Relaxed structures from a DFT study of Al(acac)Cl adsorbed on Al/Ru-terminated RuAl(110)

They can include metastable forms and reference structures, such as a clean host or a free molecule. Learned potentials proposed many of the starting structures, and made any amorphous part.

A slab (Al33C5ClH7O2Ru32), relaxed in rev-vdW-DF2 with the first 32 atoms held:
80
Lattice="10.3674 0 0 -3.4558 9.7744 0 0 0 22.5" pbc="T T F"
Ru 0.864 1.222 6
Al 3.456 1.222 6
Ru 6.048 1.222 6
Al 8.639 1.222 6
Al 0 3.665 6
Ru 2.592 3.665 6
Al 5.184 3.665 6
Ru 7.776 3.665 6
Ru -0.864 6.109 6
Al 1.728 6.109 6
Ru 4.32 6.109 6
Al 6.912 6.109 6
Al -1.728 8.553 6
Ru 0.864 8.553 6
Al 3.456 8.553 6
Ru 6.048 8.553 6
Al 0 0 8.116
Ru 2.592 0 8.116
Al 5.184 0 8.116
Ru 7.776 0 8.116
Ru -0.864 2.444 8.116
Al 1.728 2.444 8.116
Ru 4.32 2.444 8.116
Al 6.912 2.444 8.116
Al -1.728 4.887 8.116
Ru 0.864 4.887 8.116
Al 3.456 4.887 8.116
Ru 6.048 4.887 8.116
Ru -2.592 7.331 8.116
Al 0 7.331 8.116
Ru 2.592 7.331 8.116
Al 5.184 7.331 8.116
Ru 0.878 1.224 10.201
Al 3.454 1.222 10.173
Al 8.666 1.239 10.218
Al -0.02 3.654 10.226
Ru 2.557 3.694 10.216
Al 5.198 3.676 10.168
Ru 7.772 3.657 10.245
Ru -0.857 6.101 10.207
Al 1.735 6.142 10.194
Ru 4.323 6.103 10.211
Al 6.925 6.108 10.201
Al -1.742 8.541 10.204
Ru 6.025 8.549 10.193
Ru 0.852 8.557 10.225
Ru 6.085 1.208 10.3
Al 3.427 8.518 10.261
Ru 4.278 2.484 12.233
Ru 2.518 0.066 12.269
Ru -0.838 2.433 12.329
Ru 6.057 4.881 12.28
Ru 0.908 4.965 12.266
Al 5.206 7.285 12.305
Ru 7.771 7.308 12.294
Al -0.043 7.365 12.31
Al -3.436 9.74 12.283
Al 1.627 9.766 12.308
Al 1.709 2.509 12.377
Al -1.698 4.868 12.362
Al 3.488 4.906 12.359
Ru 4.423 9.726 12.382
Al 6.881 2.441 12.504
Ru 2.591 7.346 12.498
O 1.553 9.6 14.203
C 2.594 8.602 14.335
C 7.751 0.822 14.406
O 6.79 1.866 14.385
Al 4.941 1.661 14.487
H 9.469 2.179 14.484
C 3.93 9.213 14.47
H 4.675 8.561 14.936
C 9.012 1.32 15.057
H 9.774 0.536 15.157
H 1.26 7.113 15.204
C 2.229 7.587 15.407
H 2.996 6.805 15.5
H 8.779 1.742 16.051
Cl 4.213 2.148 16.426
H 2.155 8.116 16.376

A slab (Al33C5ClH7O2Ru32), relaxed in rev-vdW-DF2 with the first 32 atoms held:
80
Lattice="10.3674 0 0 -3.4558 9.7744 0 0 0 22.5" pbc="T T F"
Ru 0.864 1.222 6
Al 3.456 1.222 6
Ru 6.048 1.222 6
Al 8.639 1.222 6
Al 0 3.665 6
Ru 2.592 3.665 6
Al 5.184 3.665 6
Ru 7.776 3.665 6
Ru -0.864 6.109 6
Al 1.728 6.109 6
Ru 4.32 6.109 6
Al 6.912 6.109 6
Al -1.728 8.553 6
Ru 0.864 8.553 6
Al 3.456 8.553 6
Ru 6.048 8.553 6
Al 0 0 8.116
Ru 2.592 0 8.116
Al 5.184 0 8.116
Ru 7.776 0 8.116
Ru -0.864 2.444 8.116
Al 1.728 2.444 8.116
Ru 4.32 2.444 8.116
Al 6.912 2.444 8.116
Al -1.728 4.887 8.116
Ru 0.864 4.887 8.116
Al 3.456 4.887 8.116
Ru 6.048 4.887 8.116
Ru -2.592 7.331 8.116
Al 0 7.331 8.116
Ru 2.592 7.331 8.116
Al 5.184 7.331 8.116
Ru 0.852 1.229 10.198
Al 3.428 1.2 10.168
Ru 7.777 3.648 10.225
Al -0.024 3.651 10.218
Ru 2.558 3.69 10.21
Al 5.195 3.699 10.168
Ru -0.86 6.106 10.203
Al 1.733 6.137 10.218
Ru 4.309 6.118 10.198
Al 6.913 6.109 10.2
Al -1.727 8.551 10.2
Ru 0.881 8.557 10.225
Ru 6.036 8.561 10.204
Ru 6.049 1.221 10.299
Al 8.627 1.212 10.269
Al 3.461 8.567 10.269
Ru 4.284 2.468 12.212
Ru 2.56 0.01 12.281
Al 1.734 2.44 12.347
Ru 0.869 4.884 12.259
Al 3.462 4.882 12.347
Ru 6.028 4.914 12.281
Al 8.643 4.867 12.316
Ru -2.556 7.305 12.284
Al 0.019 7.335 12.316
Al 5.239 7.312 12.3
Al -3.42 9.728 12.3
Al 5.125 0.001 12.396
Ru -0.812 2.422 12.354
Al 6.891 2.498 12.397
Ru 2.629 7.289 12.354
Ru 4.418 9.706 12.595
O 5.338 0.051 14.341
O 6.915 2.279 14.341
H -0.658 2.828 14.261
H 2.296 7.006 14.26
C 7.99 1.374 14.445
C 3.094 9.113 14.445
Al 5.082 1.904 14.475
C 7.757 0.012 14.781
C 9.234 2.043 14.948
C 2.876 7.717 14.947
H -0.358 1.323 15.23
H 3.814 7.226 15.231
H 5.094 9.225 15.279
H 8.969 2.67 15.818
H 2.196 7.757 15.816
Cl 4.376 2.403 16.424

A slab (Al33C5ClH7O2Ru32), relaxed in rev-vdW-DF2 with the first 32 atoms held:
80
Lattice="10.3674 0 0 -3.4558 9.7744 0 0 0 22.5" pbc="T T F"
Ru 0.864 1.222 6
Al 3.456 1.222 6
Ru 6.048 1.222 6
Al 8.639 1.222 6
Al 0 3.665 6
Ru 2.592 3.665 6
Al 5.184 3.665 6
Ru 7.776 3.665 6
Ru -0.864 6.109 6
Al 1.728 6.109 6
Ru 4.32 6.109 6
Al 6.912 6.109 6
Al -1.728 8.553 6
Ru 0.864 8.553 6
Al 3.456 8.553 6
Ru 6.048 8.553 6
Al 0 0 8.116
Ru 2.592 0 8.116
Al 5.184 0 8.116
Ru 7.776 0 8.116
Ru -0.864 2.444 8.116
Al 1.728 2.444 8.116
Ru 4.32 2.444 8.116
Al 6.912 2.444 8.116
Al -1.728 4.887 8.116
Ru 0.864 4.887 8.116
Al 3.456 4.887 8.116
Ru 6.048 4.887 8.116
Ru -2.592 7.331 8.116
Al 0 7.331 8.116
Ru 2.592 7.331 8.116
Al 5.184 7.331 8.116
Ru 0.868 1.226 10.227
Ru 6.031 1.223 10.193
Al 8.633 1.21 10.205
Al -0.011 3.659 10.169
Al 5.2 3.675 10.223
Ru 7.784 3.666 10.197
Ru -0.906 6.138 10.212
Al 1.735 6.129 10.171
Ru 4.312 6.099 10.239
Al 6.885 6.092 10.226
Ru 6.055 8.541 10.202
Al -1.717 8.596 10.229
Ru 0.851 8.558 10.215
Al 3.461 8.553 10.195
Al 3.439 1.206 10.271
Ru 2.62 3.661 10.292
Ru 0.814 4.91 12.224
Al 10.343 0.017 12.295
Al 1.639 2.436 12.317
Al 6.945 2.4 12.286
Ru 9.444 2.486 12.274
Ru 6.067 4.861 12.324
Al 0.039 7.328 12.342
Ru 2.609 7.334 12.276
Ru -2.567 7.356 12.261
Al 1.752 9.735 12.301
Ru 4.325 9.74 12.288
Ru 4.441 2.41 12.419
Al 8.619 4.916 12.369
Al 5.212 7.301 12.352
Al 3.413 4.895 12.484
Ru -0.854 9.754 12.573
H -1.263 8.951 14.179
C 2.689 1.398 14.341
O 1.604 2.301 14.261
C 4.332 3.388 14.409
O 3.341 4.401 14.387
H 6.048 4.768 14.44
C 4.004 2.001 14.527
Al 1.497 4.161 14.48
C 2.378 0.084 14.952
H 4.754 1.363 15.002
C 5.591 3.922 15.035
H 6.358 3.148 15.167
H 1.415 0.103 15.479
H -0.271 9.471 15.587
H 5.354 4.383 16.011
Cl 0.757 4.632 16.422

A slab (Al33C5ClH7O2Ru32), relaxed in rev-vdW-DF2 with the first 32 atoms held:
80
Lattice="10.3674 0 0 -3.4558 9.7744 0 0 0 22.5" pbc="T T F"
Ru 0.864 1.222 6
Al 3.456 1.222 6
Ru 6.048 1.222 6
Al 8.639 1.222 6
Al 0 3.665 6
Ru 2.592 3.665 6
Al 5.184 3.665 6
Ru 7.776 3.665 6
Ru -0.864 6.109 6
Al 1.728 6.109 6
Ru 4.32 6.109 6
Al 6.912 6.109 6
Al -1.728 8.553 6
Ru 0.864 8.553 6
Al 3.456 8.553 6
Ru 6.048 8.553 6
Al 0 0 8.116
Ru 2.592 0 8.116
Al 5.184 0 8.116
Ru 7.776 0 8.116
Ru -0.864 2.444 8.116
Al 1.728 2.444 8.116
Ru 4.32 2.444 8.116
Al 6.912 2.444 8.116
Al -1.728 4.887 8.116
Ru 0.864 4.887 8.116
Al 3.456 4.887 8.116
Ru 6.048 4.887 8.116
Ru -2.592 7.331 8.116
Al 0 7.331 8.116
Ru 2.592 7.331 8.116
Al 5.184 7.331 8.116
Ru 0.866 1.222 10.208
Al 3.462 1.226 10.213
Ru 6.059 1.218 10.199
Al 8.642 1.211 10.219
Al 5.166 3.636 10.168
Al 0.01 3.67 10.214
Ru 2.581 3.67 10.197
Ru 7.795 3.654 10.215
Ru -0.854 6.101 10.207
Ru 4.328 6.133 10.243
Al 6.932 6.124 10.199
Al -1.732 8.55 10.202
Ru 0.87 8.544 10.21
Ru 6.028 8.55 10.237
Al 1.74 6.12 10.252
Al 3.443 8.544 10.26
Ru 6.005 4.837 12.248
Ru 2.575 0.001 12.286
Al 5.141 0.033 12.291
Ru 7.756 0.03 12.326
Al 10.357 0.003 12.331
Al 1.749 2.444 12.331
Al 6.916 2.438 12.339
Ru -0.852 2.459 12.283
Ru 4.33 2.467 12.309
Ru 0.825 4.87 12.32
Al 3.432 4.899 12.264
Ru -2.546 7.333 12.294
Al 0.009 7.339 12.318
Al 8.595 4.894 12.356
Al 5.244 7.304 12.448
Ru 2.575 7.385 12.564
H 7.877 0.203 14.309
O 4.982 7.247 14.39
C 3.701 7.858 14.423
H 0.935 4.411 14.545
Al 5.344 5.421 14.569
C 2.557 7.061 14.78
C 3.809 9.262 14.952
C 2.582 5.676 15.117
H 1.666 7.598 15.114
H 2.83 9.718 15.137
O 3.664 4.971 15.199
C 1.306 4.972 15.448
H 0.508 5.659 15.754
H 4.395 9.249 15.89
H 1.482 4.202 16.212
Cl 6.677 5.059 16.205

A slab (Al33C5ClH7O2Ru32), relaxed in rev-vdW-DF2 with the first 32 atoms held:
80
Lattice="10.3674 0 0 -3.4558 9.7744 0 0 0 22.5" pbc="T T F"
Ru 0.864 1.222 6
Al 3.456 1.222 6
Ru 6.048 1.222 6
Al 8.639 1.222 6
Al 0 3.665 6
Ru 2.592 3.665 6
Al 5.184 3.665 6
Ru 7.776 3.665 6
Ru -0.864 6.109 6
Al 1.728 6.109 6
Ru 4.32 6.109 6
Al 6.912 6.109 6
Al -1.728 8.553 6
Ru 0.864 8.553 6
Al 3.456 8.553 6
Ru 6.048 8.553 6
Al 0 0 8.116
Ru 2.592 0 8.116
Al 5.184 0 8.116
Ru 7.776 0 8.116
Ru -0.864 2.444 8.116
Al 1.728 2.444 8.116
Ru 4.32 2.444 8.116
Al 6.912 2.444 8.116
Al -1.728 4.887 8.116
Ru 0.864 4.887 8.116
Al 3.456 4.887 8.116
Ru 6.048 4.887 8.116
Ru -2.592 7.331 8.116
Al 0 7.331 8.116
Ru 2.592 7.331 8.116
Al 5.184 7.331 8.116
Al 1.737 6.119 10.122
Ru 0.844 1.237 10.218
Al 3.424 1.193 10.177
Ru 6.038 1.222 10.209
Al 8.629 1.212 10.206
Al -0.007 3.687 10.203
Al 5.199 3.665 10.23
Ru 7.787 3.664 10.213
Ru -0.898 6.143 10.228
Al 6.894 6.097 10.21
Ru 0.878 8.543 10.212
Al 3.476 8.547 10.216
Ru 6.058 8.536 10.209
Al -1.704 8.596 10.245
Ru 2.628 3.672 10.274
Ru 4.312 6.094 10.252
Al 1.571 2.54 12.232
Ru 0.876 5.057 12.249
Al 0.037 0.011 12.306
Al 6.887 2.42 12.319
Ru 9.398 2.488 12.288
Ru 6.087 4.887 12.3
Ru 2.557 7.198 12.274
Ru 7.738 7.356 12.286
Al 1.843 9.641 12.3
Ru 4.368 9.766 12.302
Ru 4.355 2.281 12.383
Al -1.705 4.939 12.381
Al 5.145 7.311 12.382
Al -0.078 7.471 12.373
Ru 2.66 0.176 12.497
Al 3.5 4.757 12.573
O 1.222 2.281 14.097
C 2.072 1.148 14.365
C 3.495 1.51 14.388
C 4.079 2.871 14.405
O 3.253 4.027 14.428
Al 1.388 4.103 14.483
H 4.124 0.788 14.917
H 5.817 3.994 14.978
H 5.957 2.238 15.297
C 5.267 3.093 15.308
H -2.943 9.745 15.282
C 1.538 0.306 15.496
H -1.29 9.193 15.654
H 4.921 3.269 16.342
H 1.517 0.902 16.427
Cl 0.692 4.56 16.44
